Calculated properties

## Ge2 K2 O7 Pb1 Sr1 in #143
MACE-MPA-0 (machine-learned potential) results
remark: doubtful: the cell and its end members may not have kept one structure
energy of mixing from K2Pb2Ge2O7 and K2Sr2Ge2O7 in the P-3 structure: -7.763 meV/atom